Simulation summary

monoclinic V3Ti5C4 (space group Cm), neutral Va_Ti center (site 4 of 5), 36-atom supercell, referenced to the pure elements by revTPSS (remark: doubtful: it includes the strain energy of another functional's geometry) → defect formation energy 5.0 eV
Ti2CF2, neutral Va_Ti center in a sheet, 45-atom supercell, referenced to the pure elements by PET-MAD-S 1.6 (machine-learned potential) → defect formation energy 3.4 eV
monoclinic ordered GaP0.375As0.625 (space group Cm), neutral Va_As center (site 2 of 5), 32-atom supercell, referenced to the pure elements by LDA (remark: doubtful: it includes the strain energy of another functional's geometry) → defect formation energy 3.1 eV
tetragonal Al2Ga3Sc3N8 (space group P-4), neutral Ga_Sc center (site 2 of 2), 32-atom supercell, referenced to the pure elements by PET-MAD-S 1.6 (machine-learned potential) → defect formation energy 2.4 eV
rhombohedral LiF2H (space group R-3m), neutral Va_H center, 32-atom supercell, referenced to the pure elements by HSE06 (remark: doubtful: it includes the strain energy of another functional's geometry) → defect formation energy 4.2 eV
rhombohedral Al4Co2Rh (space group R-3m), neutral Va_Co center, 28-atom supercell, referenced to the pure elements by r2SCAN+rVV10 → defect formation energy 0.5 eV
tetragonal FeW2Ta3 (space group P4/mmm), neutral Va_W center, 24-atom supercell, referenced to the pure elements by r²SCAN → defect formation energy 3.1 eV
triclinic Sn4Ge3 (space group P1), neutral Va_Ge center (site 1 of 6), 28-site supercell, μ_Sn at the Sn-rich limit by PBEsol (remark: doubtful: a label or description may not fit the structure that was computed) → defect formation energy 1.1 eV
orthorhombic Bi4Ni4Zr2Hf (space group Fmm2), neutral Va_Bi center (4-fold site), 33-atom supercell, referenced to the pure elements by HSE06 (remark: doubtful: it includes the strain energy of another functional's geometry) → defect formation energy 4.6 eV
tetragonal InZn3Ag4Sr2 (space group P-4m2), neutral Zn_Ag center (site 2 of 3), 30-atom supercell, referenced to the pure elements by r²SCAN → defect formation energy 0.0 eV
Hf4ZrS8Te2 (space group P3m1), neutral Te vacancy (next to 3 Zr), 45-atom cell, from the pure elements by rVV10 → defect formation energy 2.0 eV
Sc6Sn2O (space group P-3m1), neutral Sc-on-Sn antisite, 27-atom cell, from the pure elements by HSE06 (remark: doubtful: it includes the strain energy of another functional's geometry) → defect formation energy 2.0 eV
rhombohedral WSn3Cd3O12 (space group R3), neutral Va_O center (site 1 of 4), 38-atom supercell, referenced to the pure elements by r2SCAN+D3(BJ) → defect formation energy 3.1 eV
ScNiNO (space group Pmmm), neutral Sc vacancy, 32-atom cell, from the pure elements by r2SCAN+rVV10 (remark: doubtful: it includes the strain energy of another functional's geometry) → defect formation energy 9.9 eV
hexagonal Zn3Ni2Zr (space group P6/mmm), neutral Zr_Zn center, 36-atom supercell, referenced to the pure elements by HSE06 (remark: doubtful: it includes the strain energy of another functional's geometry) → defect formation energy -0.3 eV
cubic Cu3MoTe4 (space group P-43m), neutral Cu_i center, 32-atom supercell, referenced to the pure elements by PET-MAD-S 1.6 (machine-learned potential) → defect formation energy 0.5 eV
triclinic Ga3BAs4 (space group P1), neutral Va_As center (site 1 of 4), 32-atom supercell, referenced to the pure elements by LDA (remark: doubtful: it includes the strain energy of another functional's geometry) → defect formation energy 2.9 eV
tetragonal ZrLaGe (space group P4/nmm), neutral Va_Zr center, 24-atom supercell, referenced to the pure elements by PBEsol → defect formation energy 1.7 eV
trigonal Al2WV3C2 (space group P3m1), neutral Va_W center, 32-atom supercell, referenced to the pure elements by r2SCAN+SOC (remark: doubtful: it includes the strain energy of another functional's geometry) → defect formation energy 1.8 eV
rhombohedral Ga4Rh3 (space group R-3m), neutral Va_Ga center (11-fold site), 28-site supercell, μ_Rh at the Rh-rich limit by mBEEF (remark: doubtful: it includes the strain energy of another functional's geometry) → defect formation energy 1.1 eV
monoclinic OsRb2F2Cl4 (space group C2/m), neutral Va_Rb center, 36-atom supercell, referenced to the pure elements by r2SCAN+D3(BJ) → defect formation energy 4.3 eV
tetragonal NiTi2 (space group I4/mcm), neutral Ni_Ti center, 24-site supercell, μ_Ni at the Ni-rich limit by r²SCAN → defect formation energy -0.6 eV
tetragonal Cu6CaSi2 (space group P4/mmm), neutral Cu_Si center, 36-atom supercell, referenced to the pure elements by PBEsol (remark: doubtful) → defect formation energy 1.2 eV
monoclinic Si (space group P21/m), neutral He_i center, 36-atom supercell, referenced to the pure elements by LDA (remark: doubtful: it includes the strain energy of another functional's geometry) → defect formation energy 0.1 eV